DFT results

Formula & Space group & Case & Method & Lattice constant a [Å] & Lattice constant c [Å] & Density [g/cm³] & Mean distance to the nearest neighbour [Å] & Shortest distance from Sn to its first shell of neighbours [Å] & Longest distance from Sn to its first shell of neighbours [Å] \\
\hline
Sn5S2Se2Te & R3m & at 1 GPa & DFT (PBEsol) & 4.178 & 50.89 & 6.109 & 2.925 & 2.872 & 3.098 \\